Calculated properties

compound & case & theory & remark & shift on doping of the lowest level into which the valence band edge splits (majority spin) [eV] & spectral weight of the lowest level into which the valence band edge splits (majority spin) [%] & shift on doping of the second-lowest level into which the valence band edge splits (majority spin) [eV] & spectral weight of the second-lowest level into which the valence band edge splits (majority spin) [%] & shift on doping of the third-lowest level into which the valence band edge splits (majority spin) [eV] & spectral weight of the third-lowest level into which the valence band edge splits (majority spin) [%] \\
\hline
GaN (P63mc) with Sn on 6.25% of the N sites (2.7×10²¹ cm⁻³) & periodic array of neutral dopants, at the undoped r2SCAN lattice, no spin-orbit coupling & TASK on r2SCAN geometries & not checked against measurements & -0.663 & 8 & -0.138 & 63 & 2.939 & 14 \\